Simulation summary

[DFT (r2SCAN)] Bi24Nb2O41 (space group P222) (remark: without LO-TO splitting): highest-frequency Γ mode without LO–TO splitting = 805 1/cm
[hybrid DFT (HSE06)] CuAu-ordered Ga2AsP: atomic volume = 21.6 Å³/atom